Computed values

- B(OEt)3 adsorbed on α-cristobalite SiO2(101) with 4.9 single silanols per nm², undissociated, 0.61 molecules/nm²: r²SCAN+rVV10 shortest H···O hydrogen-bond distance (surface O-H donor) 1.73 Å, maximum adsorption-induced C–O bond length change 0.021 Å